We ran r2SCAN+rVV10, from the optical spectrum on Pd$_7$Mn$_3$ in C2/m and found that its ω$_p$,intra is 3.36 eV.